Simulation summary

r2SCAN predicts that monoclinic Fe2Pd5Pt2 [C2/m] has an elastic stiffness constant C46 of -6.1 GPa.
r2SCAN gives Sr8CaMg2 [C2/m] a formation energy of 0.02 eV per atom.
r2SCAN predicts that Ti5AlSb2 [I4/mcm] has a product of resistivity and electron mean free path along the least favourable axis of 37.0 ×10⁻¹⁶ Ω m².
r2SCAN gives the 99Ru Mössbauer parameters of tetragonal Ru2TiGa [P4/mmm] a Ru Mössbauer isomer shift with respect to ruthenium metal of -0.33 mm/s, a Ru quadrupole coupling constant of -0.39 mm/s, a principal EFG component Vzz at the Ru site of -5.08 ×10²¹ V/m² and a Ru quadrupolar asymmetry parameter ηQ of 0.28.
r2SCAN gives CaLa2Ni6Pt3 [R-3m] a formation energy of -0.49 eV per atom.
HSE06 predicts that orthorhombic RbFePaO4 [Imma] has a calculated band gap of 3.59 eV.
r2SCAN predicts that rhombohedral Mg16MnAl12 [R3m] has an average Bader volume of Mg of 8.1 Å3, an average Bader volume of Mn of 22.4 Å3 and an average Bader volume of Al of 34.4 Å3.
r2SCAN gives cubic Ta3Co [Pm-3n] a net magnetization of 0.00 μB/atom.
r2SCAN predicts that hexagonal Ca2Rh12Ge7 [P-6] has an average Bader volume of Ca of 12.8 Å3, an average Bader volume of Rh of 17.1 Å3 and an average Bader volume of Ge of 13.8 Å3.
r2SCAN gives monoclinic La4AgC [C2/c] a volume of 30.0 Å3/atom.
r2SCAN gives tetragonal TiPdPtGa [I-4m2] a DOS(EF) (with SOC) of 0.33 per eV per atom.
r2SCAN predicts that tetragonal Ca5Pd2Ge [I4/mcm] has a volume of 26.5 Å3/atom.
r2SCAN+rVV10 predicts that triclinic C19H12ClF3O3 [P-1] has an electron effective mass mn* (density of states) of 11 m_e, a NC (300 K) of 9.6e+20 cm⁻³, an energy separation between the two lowest conduction bands of 0.01 eV, an effective mass (holes) of 5.7 m_e, a density-of-states mass md* for holes of 5.7 m_e and a valence-band effective DOS at 300 K of 3.4e+20 cm⁻³.
r2SCAN+rVV10 gives triclinic C22H24N4O4Zn [P-1] a 2p orbital population per N atom (occupied states) of 3.4, a nitrogen 2p band centre (filled states only, valence band top at zero) of -4.40 eV, a 1s orbital population per H atom (occupied states) of 0.7, a hydrogen 1s band centre (filled states only, valence band top at zero) of -5.74 eV, a 3d orbital population per Zn atom (occupied states) of 10 and a zinc 3d band centre (filled states only, valence band top at zero) of -4.18 eV.
r2SCAN+rVV10 predicts that cubic AgPd4Te8 [F-43m] has a principal EFG component Vzz at the Ag site of 0.00 ×10²¹ V/m², a principal EFG component Vzz at the Pd site of -2.14 ×10²¹ V/m², a Pd quadrupolar asymmetry parameter ηQ of 0.00, a Pd quadrupolar coupling magnitude of 34.2 MHz and a highest nuclear quadrupole resonance frequency of palladium of 10.3 MHz.
r2SCAN predicts that monoclinic SnAs2O4 [P21/c] has a formation energy of -1.31 eV per atom.